Computed values

formula	space group	case	method	remark	result
alpha-aluminum oxide	-	$\mathrm{N_{O}}$, charge +2, spin 1/2, about C1 symmetry, nucleus: O with 4 Al at 1.88 to 2.08 Å, 2.52 Å from the atom with the most spin	r2SCAN on HSE06 geometries	-	¹⁷O NQCC 2.22 MHz; site spin magnetisation (Voronoi-cell integration) 0.049 electrons
m-hafnia	-	$\mathrm{Cr_{Hf}}$, charge 0, spin 1, about C1 symmetry, nucleus: O with 1 Cr at 1.81 Å and 2 Hf at 2.21 to 2.23 Å, 1.81 Å from the atom with the most spin	DD-PBE0 on HSE06 geometries	the sign means little, as η is near 1	¹⁷O NQCC -3.25 MHz
quartz (silicon dioxide)	P3$_2$21, #154	$\mathrm{C_{O}}$-$\mathrm{Mg_{Si}}$ complex, charge 0, spin 1, about C1 symmetry, nucleus: O with 2 Si at 1.61 to 1.62 Å, 3.09 Å from the atom with the most spin	r2SCAN on HSE06 geometries	the ground state is unsure	¹⁷O NQCC -5.25 MHz; site spin magnetisation (Voronoi-cell integration) 0.018 electrons
IGZO	P2/m, #10	$\mathrm{V_{Ga}}$, Ga and Zn ordered in rows, charge -2, spin 1/2, about Cs symmetry, nucleus: O with 3 In at 2.09 to 2.10 Å, 3.22 Å from the atom with the most spin	r2SCAN on HSE06 geometries	this charge is never the stable one; a lower, rearranged state exists; the state is in doubt	¹⁷O NQCC 2.98 MHz; site spin magnetisation (Voronoi-cell integration) 0.044 electrons